First-principles data

Crystal & Case & Method & Remark & E_seg (best site, relative to the matching site in bulk CuAl2, negative if bound) [eV] \\
\hline
Mn substituting for Al at the Σ5 (310)[001] symmetric tilt grain boundary in θ-CuAl2 & solute coverage 1.1 atoms/nm² & PBEsol & not checked against measurements; may include another fault beside the boundary & -0.33 \\